Calculated properties

## Ac4Ni3FeO12 [P-1]
r2SCAN+U results
magnetic moment per atom: 0.40 μB per atom

## WFe3 [Fm-3m, No. 225]
r²SCAN results
magnetic moment per atom: 1.62 μB per atom

## Rb3Np2HfS6 [C2/m]
r2SCAN+rVV10 results
magnetic moment per atom: 0.00 μB per atom

## C12H9Cl2CuN3S [Cc, No. 9]
r2SCAN+rVV10 results
magnetic moment per atom: 0.04 μB per atom

## Ti3MnRh2Ga3 [P-62m, No. 189]
r²SCAN results
magnetic moment per atom: 0.00 μB per atom

## BaAgCuCl5 [C2/c]
r2SCAN+U+rVV10 results
magnetic moment per atom: 0.00 μB per atom

## Na2CuMnS4 [C2, No. 5]
r²SCAN results
magnetic moment per atom: 0.25 μB per atom

## Zr3FeGa3 [C2/m]
r²SCAN results
magnetic moment per atom: 0.00 μB per atom

## BaGeReO6 [P312]
r²SCAN results
magnetic moment per atom: 0.00 μB per atom

## Fe2Ni8Si [C2/m, No. 12]
r²SCAN results
magnetic moment per atom: 0.92 μB per atom

## Y8PtIn2 [C2/m, No. 12]
r²SCAN results
magnetic moment per atom: 0.00 μB per atom

## AgCrO4 [P21/c, No. 14]
r2SCAN+rVV10 results
magnetic moment per atom: 0.00 μB per atom

## CuSc7Cl12 [R-3, No. 148]
r²SCAN results
magnetic moment per atom: 0.00 μB per atom

## K2NiNp3O12 [C2/m, No. 12]
r²SCAN results
magnetic moment per atom: 0.17 μB per atom

## MgFeCrO4 [Imma, No. 74]
r2SCAN+U results
magnetic moment per atom: 0.29 μB per atom

## BaGdCuO2(BO3) [P4bm]
r2SCAN+U results
magnetic moment per atom: 0.00 μB per atom

## Sr2Ni17 [R-3m, No. 166]
r²SCAN results
magnetic moment per atom: 0.54 μB per atom

## NaCr3V2Se8 [C2/m, No. 12]
r²SCAN results
magnetic moment per atom: 0.93 μB per atom

## CsKPuCl6 [P-31c, No. 163]
r2SCAN+rVV10 results
magnetic moment per atom: 0.44 μB per atom

## CePd2Ge [Pnma, No. 62]
r²SCAN results
magnetic moment per atom: 0.26 μB per atom

## NbNiGe2 [P4/nmm, No. 129]
r²SCAN results
magnetic moment per atom: 0.00 μB per atom

## K5Hg3F12 [P-62m]
r²SCAN results
magnetic moment per atom: 0.05 μB per atom

## C10H8ClMnN3O2 [P-1, No. 2]
r2SCAN+rVV10 results
magnetic moment per atom: 0.00 μB per atom

## FeGaSbO6 [C2/c]
r2SCAN+U results
magnetic moment per atom: 0.11 μB per atom

## Fe2Rh5Zn [I4/mmm]
r²SCAN results
magnetic moment per atom: 0.00 μB per atom

## MnSn3 [Cmce, No. 64]
r²SCAN results
magnetic moment per atom: 0.00 μB per atom

## TiTa6C3S6 [C2/m, No. 12]
r²SCAN results
magnetic moment per atom: 0.09 μB per atom

## Pb2CuO2BrCl [Cm, No. 8]
r2SCAN+rVV10 results
magnetic moment per atom: 0.00 μB per atom

## Ba2Ti6O13 [C2/m, No. 12]
r2SCAN+U results
magnetic moment per atom: 0.00 μB per atom

## Ba2InZrTe5 [Cmc21, No. 36]
r2SCAN+rVV10 results
magnetic moment per atom: 0.00 μB per atom

## Ba2LaPuO6 [P21/c, No. 14]
r2SCAN+U results
magnetic moment per atom: 0.00 μB per atom

## Cu3RuCl2F6 [C2/m, No. 12]
r²SCAN results
magnetic moment per atom: 0.25 μB per atom